crystal, system, method, remark, result
GaAs (space group F-43m) doped with 6.9×10²⁰ cm⁻³ Sb occupying 3.12% of the As sublattice, "periodically repeated neutral dopants, lattice constants fixed at the undoped r2SCAN values, no SOC", HSE06 on r2SCAN geometries, this method missed its lab check, calculated change in the gap between the host-like VBM and CBM on doping -0.010 eV
c-Si (Fd-3m) at a substitutional O doping level of 3.9×10²⁰ cm⁻³ (atomic fraction 0.781%), "periodically arranged neutral dopants, cell fixed to the undoped r2SCAN one, site point group mm2, spin-orbit interaction omitted", DFT (r2SCAN), not checked against measurements; other states lie between the host-like edges, calculated change in the gap between the host-like VBM and CBM on doping 0.045 eV
4H-SiC (P63mc) doped with 7.6×10²⁰ cm⁻³ O (1.56% of the Si sublattice), "periodic dopant array (neutral), hexagonal site, first shell 4 C, lattice not relaxed for doping (undoped r2SCAN), Cs point group at the site, without SOC", HSE06 on r2SCAN geometries, "not checked against measurements; another form is close in energy, and other methods may prefer it; other states lie between the host-like edges", "calculated change in the gap between the host-like VBM and CBM on doping 0.015 eV; calculated bandgap from the top of the filled bands to the bottom of the empty bands in the doped cell, on the sampled k-mesh 1.578 eV"
cubic SrTiO3 (Pm-3m) with La at 12.5% of the Sr positions and a dopant density of 2.1 × 10²¹ /cm³, "periodically repeated neutral dopants, lattice constants fixed at the undoped r2SCAN values, no SOC", TASK on r2SCAN geometries, the same calculation in HSE06 missed its lab check; forms that distort the whole host were lower, calculated change in the gap between the host-like VBM and CBM on doping 0.258 eV
InSb (space group F-43m) doped with 4.5×10²⁰ cm⁻³ Si occupying 3.12% of the Sb sublattice, "non-SOC calculation, ordered array of charge-neutral dopants, undoped r2SCAN+rVV10 cell parameters", HSE06 on r2SCAN geometries, this method missed its lab check, calculated change in the gap between the host-like VBM and CBM on doping -0.017 eV
"wurtzite CdS (P6₃mc) in which 2.78% of the Cd sites hold Al, a dopant density of 5.5×10²⁰ cm⁻³", "non-SOC calculation, ordered array of charge-neutral dopants, undoped r2SCAN+rVV10 cell parameters", TASK on r2SCAN geometries, the same calculation in HSE06 missed its lab check, calculated change in the gap between the host-like VBM and CBM on doping -0.045 eV
silicon-doped InAlP2 (P-4m2) containing 3.4×10²⁰ cm⁻³ of substitutional Si_In (3.12% of that sublattice), "ordered alloy phase, periodic dopants in the neutral charge state, undoped r2SCAN lattice vectors, spin-orbit effects omitted", TASK on r2SCAN geometries, the same calculation in HSE06 missed its lab check; the band edge that is followed isn't the host's outermost in this method, calculated change in the gap between the host-like VBM and CBM on doping -0.090 eV
R3m phase of InGaZnO4 with titanium impurities occupying 4% of the indium lattice sites (4.9×10²⁰ per cm³), "crystalline, Ga and Zn in distinct layers, ordered neutral dopants, lattice constants fixed at pristine r2SCAN values, SOC neglected", LAK on r2SCAN geometries, the same calculation in HSE06 missed its lab check, calculated change in the gap between the host-like VBM and CBM on doping 0.013 eV
2H-WSe2 (P63/mmc) with Cl on 2.08% of the Se sites (6.7×10²⁰ cm⁻³), "bulk layered crystal, periodic array of neutral dopants, at the undoped r2SCAN+rVV10 lattice, no spin-orbit coupling", HSE06 on r2SCAN+rVV10 geometries, this method missed its lab check, calculated change in the gap between the host-like VBM and CBM on doping -0.035 eV
4H-SiC (P63mc) with Mg on 1.56% of the C sites (7.6×10²⁰ cm⁻³), "periodic array of neutral dopants, site beside 4 Si (hexagonal), at the undoped r2SCAN lattice, site symmetry m, no spin-orbit coupling", DFT (r2SCAN), "not checked against measurements; another form is close in energy, and other methods may prefer it; other states lie between the host-like edges", calculated change in the gap between the host-like VBM and CBM on doping 0.181 eV
Fd-3m diamond doped to a level of 1.4×10²¹/cm³ by replacing 0.781% of its C with B, "periodically repeated neutral dopants, lattice constants fixed at the undoped r2SCAN values, no SOC", LAK on r2SCAN geometries, the same calculation in HSE06 missed its lab check, calculated change in the gap between the host-like VBM and CBM on doping -0.112 eV
GaAlAs2 (P-4m2) with Se on 3.12% of the As sites (6.8×10²⁰ cm⁻³), "ordered alloy, periodic array of neutral dopants, at the undoped r2SCAN lattice, no spin-orbit coupling", HSE06 on r2SCAN geometries, this method missed its lab check, calculated change in the gap between the host-like VBM and CBM on doping -0.020 eV